{"formula": "Ru2Si/AlGaAs2(110) Schottky junction", "xc": "r²SCAN with HSE06 band edges", "remark": "this method failed a lab check: a barrier's change between two contacts on one III–V crystal; this method failed a lab check: a barrier's change between two nitrides or other such compounds on Si or Ge", "n-type barrier height [eV]": 0.590, "p-type barrier height [eV]": 1.15}
{"formula": "Pb2OClF(001) on top of Li2O(111)", "xc": "r²SCAN+rVV10", "ideal work of separation [J/m²]": 0.349, "minimum interfacial distance [Å]": 1.84, "interfacial dipole [eV]": 0.525}
{"formula": "Pbca ZnSb(010) on Pnnm OsAs2(001)", "xc": "r²SCAN+rVV10", "ideal work of separation [J/m²]": 1.50, "minimum interfacial distance [Å]": 2.43, "interfacial dipole [eV]": -0.352}
{"formula": "MoNb2", "sg": "I4/mmm", "xc": "r²SCAN", "net magnetic moment μ [μB per atom]": 0.00}